Calculated properties

compound; space group; system; functional; result; experimental value
orthorhombic InHF2; Pnma; -; r2SCAN+rVV10; "ρ 4.44 g/cm^3; energy relative to the most stable decomposition products 115 meV atom⁻¹; cohesive energy (E_coh) 3.45 eV/atom"; -
IrO2; P42/mnm; -; r²SCAN; "ρ 11.70 g/cm^3; energy relative to the most stable decomposition products -246 meV atom⁻¹; cohesive energy (E_coh) 5.22 eV/atom; electronic density of states at the Fermi level N(EF) 0.47 per eV per atom"; density = 11.72 g/cm³ (tetragonal), cohesive energy = 4.6736 eV per atom (tetragonal, 0 K)
rhombohedral NiAu2F12; R-3; -; r2SCAN+rVV10; formation energy per atom -1.3 eV/atom; -
monoclinic Ti2Co2AlSi; P2_1/m; -; r²SCAN; formation energy per atom -0.5 eV/atom; -
orthorhombic Ni6TiO8; Cmcm; (110)-oriented surface; r²SCAN; E_surf 1.5 J/m²; -
triclinic Ag7Hg4AlSn3MoTe8Se8; P1; (010)-oriented surface; r2SCAN+rVV10; E_surf 0.3 J/m²; -
monoclinic NbTeI3; P2/c; -; r2SCAN+rVV10; mean atomic volume 36 A^3/atom; -
Hf2OsAl3; P63/mmc; -; r²SCAN; formation energy per atom -0.6 eV/atom; -